Computed values

Task: estimate the RPBE result for a (01-18)-oriented surface of Ti4CN3 (space group No. 166) (remark: on (01−18), next to C and Ti).
Answer: activation barrier Ea for dissociating gaseous N2 on the surface, calculated with the RPBE functional 3.08 eV and E_ads(dissociated N2, adjacent fragments, RPBE) 0.71 eV